First-principles data

[PBEsol] Al2YLaO6 (space group No. 44), P = 6 GPa (remark: doubtful): hole mass (harmonic mean over directions) = 1.020 m_e
[OFR2] NbCs2Cl4I2 (space group No. 139): density of states within about 0.2 eV of the Fermi level = 1.205 states/eV per atom
[WC] Ge2AsP (space group Amm2): density of states within about 0.4 eV of the Fermi level = 0.244 states/eV per atom
[LDA] Ru3Ge (space group No. 225), fixed Co3Ge cell: density of states within about 0.2 eV of the Fermi level = 1.242 states/eV per atom, mean Fermi velocity = 2.603 10⁵ m/s
[r2SCAN] WTaAs2 (space group No. 44): formation energy = -0.27 eV per atom
[PBEsol] Na2TlPTe4 (space group I-42m) (remark: doubtful: it relaxed to a cell whose proportions differ from the given one's by over 8%): hole mass (harmonic mean over directions) = 0.549 m_e
[HSE06+D3(BJ)] Zr2S3Se (space group No. 42): density of states within about 0.2 eV of the Fermi level = 0.141 states/eV per atom
[SevenNet-0 (machine-learned potential)] SnInBa2P (space group No. 11): volume = 34.7 Å³ per atom